Computed values

[HSE06] monoclinic K2RuBr6 (potassium ruthenium bromide) (space group C2/m), neutral bromine vacancy (2-fold site), 36-atom cell, from the pure elements (remark: doubtful: it includes the strain energy of another functional's geometry): defect formation enthalpy ΔHf = 1.24 eV
[r²SCAN+SOC] orthorhombic TaVAl intermetallic (space group Imma), neutral vanadium on the tantalum site, 36-atom cell, from the pure elements (remark: doubtful: it includes the strain energy of another functional's geometry): defect formation enthalpy ΔHf = 0.84 eV
[r2SCAN] tetragonal LaRhSn3 intermetallic (space group I4mm), neutral boron interstitial, 25-atom cell, from the pure elements: defect formation enthalpy ΔHf = 2.10 eV
[r2SCAN] tetragonal MnFe9Co2 intermetallic (space group P4/mmm), neutral iron vacancy (site 1 of 4), 24-atom cell, from the pure elements: defect formation enthalpy ΔHf = 1.65 eV
[PET-OMAD-S (machine-learned potential)] hexagonal BaMg6Zn4 intermetallic (space group P-6m2), neutral native barium interstitial, 33-atom cell, from the pure elements: defect formation enthalpy ΔHf = 1.87 eV
[r2SCAN] triclinic Al3PAsSb (space group P1), neutral aluminum vacancy (site 1 of 6), 48-atom cell, from the pure elements (remark: doubtful): defect formation enthalpy ΔHf = 4.22 eV
[rVV10] orthorhombic AlPS2Se2 (space group P222), neutral aluminum vacancy (next to 4 S), 24-atom cell, from the pure elements: defect formation enthalpy ΔHf = 4.60 eV
[PBEsol] trigonal Ba3Hf2MoO9 (barium hafnium molybdenum oxide) (space group P-3m1), neutral oxygen vacancy (next to 1 Hf and 1 Mo), 30-atom cell, from the pure elements: defect formation enthalpy ΔHf = 5.93 eV
[PBEsol] trigonal ordered Mg0.5Zn0.5Se (space group P3m1), neutral zinc vacancy (site 2 of 3), 36-atom cell, from the pure elements (remark: doubtful): defect formation enthalpy ΔHf = 3.59 eV
[HSE06] triclinic NiBa2Te4O10Cl2 (space group P-1), neutral oxygen vacancy (site 1 of 5), 38-atom cell, from the pure elements: defect formation enthalpy ΔHf = 2.69 eV
[r²SCAN+D3(BJ)-ATM] trigonal ordered ZnS0.125Se0.875 (space group P3m1), neutral selenium vacancy (site 7 of 7), 48-atom cell, from the pure elements (remark: doubtful: it includes the strain energy of another functional's geometry): defect formation enthalpy ΔHf = 4.06 eV
[PBEsol] Ti2Ni2Ga (space group P4/mbm), neutral Ni vacancy, 30-atom cell, from the pure elements: defect formation enthalpy ΔHf = 1.06 eV